| compound | space group | method | result |
|---|---|---|---|
| CaMg30ZnO32 | P4/mmm | r2SCAN meta-GGA | n(Zn 3d) per atom summed over filled states 9.9; occupied Zn 3d band center relative to the valence band maximum -4.29 eV; n(O 2p) per atom summed over filled states 5.5; occupied O 2p band center relative to the valence band maximum -2.28 eV |
| Nb6SnSb | No. 38 | r2SCAN meta-GGA | n(Nb 4d) per atom summed over filled states 4.3; barycentre of the filled part of the Nb 4d band referenced to the Fermi energy -2.12 eV; n(Sn 5s) per atom summed over filled states 1.2; barycentre of the filled part of the Sn 5s band referenced to the Fermi energy -8.63 eV; n(Sn 5p) per atom summed over filled states 2.9; barycentre of the filled part of the Sn 5p band referenced to the Fermi energy -3.37 eV |
| ordered BI2Br | No. 6 | r2SCAN+rVV10 | n(B 2p) per atom summed over filled states 2.2; n(I 5p) per atom summed over filled states 5.0; occupied I 5p band center relative to the valence band maximum -1.69 eV; n(Br 4p) per atom summed over filled states 5.1; occupied Br 4p band center relative to the valence band maximum -2.66 eV |
| NaInSnF6 | P42nm | r2SCAN meta-GGA | n(In 5s) per atom summed over filled states 0.4; occupied In 5s band center relative to the valence band maximum -6.30 eV; n(In 5p) per atom summed over filled states 0.6; occupied In 5p band center relative to the valence band maximum -4.67 eV; n(Sn 5s) per atom summed over filled states 1.8; occupied Sn 5s band center relative to the valence band maximum -3.04 eV |